RPBE predicts that an interstitial C atom at the asymmetric 53° (12 -10 -2 3)/(-4 -6 10 13) GB in hcp Ru (ML-potential energy ranking 24 of 123 (1 = lowest energy), solute loading 0.77 atoms per nm²) (remark: not checked against measurements) has a segregation energy, E_seg = E(segregated) − E(most stable site in bulk Ru) of -0.69 eV.